DFT results

As measured, HfSi2 (Cmcm) has a work function of 4.51 eV (298 K). Within r2SCAN, hafnium disilicide(111) surface in Fddd is found to have an electron work function of 4.42 eV. Within r2SCAN, Ac₂AsTe(101̄4) surface in R3̄m is found to have an electron work function of 2.50 eV. Within r2SCAN+rVV10, RbLaPt₄(0001) surface in P3̄m1 is found to have an electron work function of 2.30 eV. Within r2SCAN, AcRh₂Si₂(001) surface in I4/mmm is found to have an electron work function of 2.11 eV. The (101) surface of LaThAu in Pnma was studied in r2SCAN+rVV10, where its electron work function equals 2.99 eV. hexagonal PtPb(101̄0) surface was studied in r2SCAN, where its electron work function equals 4.10 eV. The (10-10) surface of SrHfS2 in P63/mmc was studied in r2SCAN, where its electron work function equals 2.54 eV. Within r2SCAN, CoRhO₃(100) surface in Pna2₁ (without spin polarization) is found to have an electron work function of 5.80 eV. The (001) surface of PaAsSe in P4/nmm was studied in r2SCAN+rVV10, where its electron work function equals 4.06 eV. BaCa₂Mg₃Si₃(001) surface in P4/nmm was studied in PBE, where its electron work function equals 1.65 eV. Ca₂Ir(100) surface in I4/mcm was studied in PBE, where its electron work function equals 2.53 eV. As measured, VN (Fm-3m) has a work function of 3.56 eV. Within r2SCAN+rVV10, the (100) surface of rock-salt VN in Fm-3m is found to have an electron work function of 3.64 eV. The (101) surface of LaPd2Si in Pnma was studied in r2SCAN, where its electron work function equals 2.76 eV. AgTi₂TaS₆(21̄1̄2) surface in P3̄1m was studied in r2SCAN+rVV10, where its electron work function equals 5.05 eV. Within PBE, the (211) surface of B2 PdBe in Pm-3m is found to have an electron work function of 4.61 eV. Within PBE, KLaIr₄Ga₄(001) surface in P4/mmm is found to have an electron work function of 2.13 eV. Zr₂ReCu(111) surface in Fm3̄m was studied in r2SCAN+rVV10, where its electron work function equals 3.55 eV. Within r2SCAN+rVV10, full-Heusler Ru₂VGa(110) surface is found to have an electron work function of 4.75 eV. The (100) surface of LiIrB in Fddd was studied in PBE, where its electron work function equals 4.02 eV. Hf₂GaSb₃(001) surface in P4̄m2 was studied in r2SCAN, where its electron work function equals 4.80 eV. Within r2SCAN+rVV10, NiTi₂Te₄(101) surface in C2/m is found to have an electron work function of 4.62 eV. Within PBE, the (100) surface of LiNi2P2 in I4/mmm (no spin) is found to have an electron work function of 4.58 eV. Within r2SCAN, Ti₂Sb(001) surface in I4/mmm is found to have an electron work function of 3.54 eV. Within PBE, the (211) surface of B2 PdCu in Pm-3m is found to have an electron work function of 4.81 eV.